Computed values

Within DFT (r2SCAN), S on O's site next to interstitial H in alpha-quartz SiO2 [P3221] (charge +1) (remark: such values missed their lab check) is found to have an initial-state shift in O 1s core-electron binding energy (ΔCEBE) from its perfect-crystal value, for a single atom 2.5 Å from the defect center of 1.19 eV, an initial-state ΔBE(O 1s) w.r.t. perfect crystal (one atom at r = 2.7 Å from defect center, 3rd highest value of 3 site types at this r) of 0.86 eV, an O 1s BE shift vs. defect-free bulk in the initial-state approximation (single atom 2.7 Å from the defect centre, 2nd highest in value of 3 environments at this distance) of 1.14 eV, an initial-state O 1s BE shift vs. pristine bulk (one atom at 2.7 Å from the defect center, highest-valued of 3 distinct environments there) of 1.24 eV, an initial-state shift in O 1s core-electron binding energy (ΔCEBE) from its perfect-crystal value, for a single atom 2.9 Å from the defect center of 1.21 eV and an initial-state shift in O 1s core-electron binding energy (ΔCEBE) from its perfect-crystal value, for a single atom 3.3 Å from the defect center of 1.28 eV.
A Sc-on-Hf substitution (ScHf) in monoclinic hafnium oxide (charge state -1) was studied in DFT (r2SCAN) (remark: such values missed their lab check), where its initial-state O 1s core-level binding-energy shift relative to the perfect crystal, averaged over 2 atoms 2.1 Å from the defect center equals -0.48 eV, its initial-state O 1s core-level binding-energy shift relative to the perfect crystal, averaged over 3 atoms 2.2 Å from the defect center equals -0.44 eV, its oxygen 1s initial-state core-level shift (CLS) in binding energy with respect to the pristine crystal, for the one atom with the lower value among 2 inequivalent types 2.3 Å from the center of the defect equals -0.44 eV, its initial-state ΔEB(O 1s) w.r.t. perfect crystal (one atom at r = 2.3 Å from defect center, higher-valued of 2 site types at this r) equals -0.36 eV and its initial-state shift in O 1s core-electron binding energy (ΔCEBE) from its perfect-crystal value, for a single atom 3.6 Å from the defect center equals -0.22 eV.